First-principles data

Formula & Symmetry & Functional & Calculated single-layer band gap [eV] \\
\hline
C2H5CuO4P & P2_1/c, No. 14 & HSE06 & 4.29 \\
Al2Si4O11 & P-1, No. 2 & r2SCAN+rVV10 & 5.07 \\